{"formula": "Pt₄Ag₄Ga", "sg": "R3̄m, rhombohedral", "xc": "revTPSS", "ΔEf [eV/atom]": -0.14}